Calculated properties

Q: What does DFT-PBE give for Fe1 Hf2 K1 O6 [No. 38] (remark: doubtful)?
A: The directionally averaged hole effective mass (harmonic mean) is 2.006 m₀.

Task: estimate the DFT-PBEsol result for B1 Br1 N2 Sr2 [No. 166] (-3% biaxial strain parallel to (0001), zero out-of-plane strain) (remark: doubtful).
Answer: directionally averaged hole effective mass (harmonic mean) 2.827 m₀

Task: estimate the DFT-PBE result for ordered Ba0.5Sr0.5HfO3 [No. 123] (remark: doubtful).
Answer: directionally averaged hole effective mass (harmonic mean) 1.184 m₀

Q: What does DFT (LDA) give for Li2SiO3 [Cmc21] (-3.6% biaxial strain in the (001) plane, other dimensions held)?
A: The directionally averaged hole effective mass (harmonic mean) is 2.509 m₀.

Task: estimate the DFT (LDA) result for Mg2Cl3Br [P3m1].
Answer: directionally averaged hole effective mass (harmonic mean) 0.837 m₀, Hill shear modulus 15.58 GPa, Young's modulus E in the Hill approximation 39.39 GPa, elastic modulus C11 73.14 GPa and elastic modulus C12 19.94 GPa

Q: What does DFT-PBE give for ordered Ga0.5Al0.5N [No. 156]?
A: The directionally averaged hole effective mass (harmonic mean) is 0.660 m₀.

Q: What does DFT-PBE give for B2 Te5 [No. 87]?
A: The directionally averaged hole effective mass (harmonic mean) is 0.345 m₀, the Hill shear modulus is 18.42 GPa, the Young's modulus E in the Hill approximation is 41.17 GPa, the elastic modulus C11 is 42.99 GPa and the elastic modulus C12 is -11.94 GPa.

Task: estimate the RPBE result for Dion–Jacobson layered perovskite CsLaNb2O7 (+2% strain along the [100] axis, no transverse cell relaxation) (remark: doubtful).
Answer: directionally averaged hole effective mass (harmonic mean) 1.633 m₀

Task: estimate the DFT-PBEsol result for Hf1 O3 Zn1 [No. 161] (strained +4.5% in shear between [11-20] and [0001]) (remark: doubtful).
Answer: directionally averaged hole effective mass (harmonic mean) 2.286 m₀

Task: estimate the rev-vdW-DF2 result for ordered W0.25Mo0.75S0.75Te1.25 [No. 6] (P = 4 GPa) (remark: doubtful).
Answer: directionally averaged hole effective mass (harmonic mean) 1.917 m₀

Task: estimate the DFT-PBEsol result for GeSi2N4 [Cc] (remark: doubtful).
Answer: directionally averaged hole effective mass (harmonic mean) 1.341 m₀

Q: What does AM05 give for Lu1 Na1 O6 Ti2 [No. 38]?
A: The directionally averaged hole effective mass (harmonic mean) is 1.530 m₀.

Q: What does LAK give for a freestanding sheet of ordered AlTe0.25Se0.25S0.5?
A: The directionally averaged hole effective mass (harmonic mean) is 0.254 m₀.

Task: estimate the PBE+D3(BJ) result for Pt1 S5 Se1 Sn2 [No. 8] (under biaxial strain of +3% in the (100) plane).
Answer: directionally averaged hole effective mass (harmonic mean) 0.545 m₀, E_strained − E_unstrained 10.24 meV per atom and mean in-plane stress σ∥ (positive = tensile) 2.483 GPa

Q: What does DFT-PBE give for Cd1 Cl6 Ti1 [No. 166]?
A: The directionally averaged hole effective mass (harmonic mean) is 3.495 m₀.

Task: estimate the DFT (LDA) result for ordered In0.75Ga0.25Se0.5S0.5 [No. 160] (under biaxial strain of -0.5% in the (0001) plane).
Answer: directionally averaged hole effective mass (harmonic mean) 0.182 m₀

Q: What does optB88-vdW give for ordered PbW0.5Mo0.5O4 [No. 82] (under biaxial strain of +1.5% in the (100) plane) (remark: doubtful)?
A: The directionally averaged hole effective mass (harmonic mean) is 1.676 m₀.

Q: What does GFN1-xTB (tight binding) give for a freestanding sheet of ordered WS0.5Se1.5 (ΔL/L0 = +1.6% along the in-plane direction orthogonal to a shortest lattice vector, other dimensions clamped)?
A: The directionally averaged hole effective mass (harmonic mean) is 0.773 m₀, the E_strained − E_unstrained is 2.608 meV per atom and the σ2D (uniaxial, tensile positive) is 1.669 N/m.

Q: What does PBE+D3(BJ) give for Al4Se3S [P3m1]?
A: The directionally averaged hole effective mass (harmonic mean) is 0.460 m₀.

Task: estimate the PBE+D3(BJ) result for ordered GaSe0.75S0.25 [No. 156] (under biaxial strain of +1% in the (0001) plane).
Answer: directionally averaged hole effective mass (harmonic mean) 0.228 m₀, E_strained − E_unstrained 1.468 meV per atom and mean in-plane stress σ∥ (positive = tensile) 1.111 GPa

Q: What does DFT-PBEsol give for O2 Sr1 [No. 139]?
A: The directionally averaged hole effective mass (harmonic mean) is 2.348 m₀.

Q: What does DFT-PBEsol give for InGaAl2Se6 [Cm] (remark: doubtful)?
A: The directionally averaged hole effective mass (harmonic mean) is 0.795 m₀.

Task: estimate the DFT-r2SCAN result for Al3 As1 P1 Sb1 [No. 44].
Answer: directionally averaged hole effective mass (harmonic mean) 0.272 m₀

Task: estimate the DFT-PBEsol result for InGa4YN6 [P3m1].
Answer: directionally averaged hole effective mass (harmonic mean) 0.596 m₀

Q: What does DFT-PBE give for F8 Pd1 Pt1 [No. 5] (-1% strain applied along the [100] axis) (remark: doubtful)?
A: The directionally averaged hole effective mass (harmonic mean) is 3.447 m₀.

Task: estimate the DFT-PBEsol result for SnSi3O8 [Cmmm].
Answer: directionally averaged hole effective mass (harmonic mean) 1.335 m₀

Task: estimate the r2SCAN+D3(BJ) result for ordered AlP0.5As0.5 [No. 160].
Answer: directionally averaged hole effective mass (harmonic mean) 0.309 m₀

Task: estimate the mBJ result for F1 O2 Rb1 S1 [No. 11] (under biaxial strain of -1% in the (001) plane) (remark: doubtful).
Answer: directionally averaged hole effective mass (harmonic mean) 6.589 m₀

Task: estimate the vdW-DF result for AgBiI4 [Imma] (remark: doubtful).
Answer: directionally averaged hole effective mass (harmonic mean) 1.327 m₀

Q: What does DFT (LDA) give for S2 Se4 Zr3 [No. 164] (using the Sn3S2Se4 cell parameters) (remark: doubtful: the gap is so narrow that the bands may be inverted)?
A: The directionally averaged hole effective mass (harmonic mean) is 0.251 m₀.

Q: What does RPBE give for Br2 K2 P2 Zn3 [No. 46] (strained +1.5% in shear between [001] and [100])?
A: The directionally averaged hole effective mass (harmonic mean) is 1.199 m₀.

Q: What does DFT (LDA) give for Bi3 Ge1 Sb1 Te7 [No. 156] (under biaxial strain of -1.5% in the (0001) plane)?
A: The directionally averaged hole effective mass (harmonic mean) is 0.079 m₀.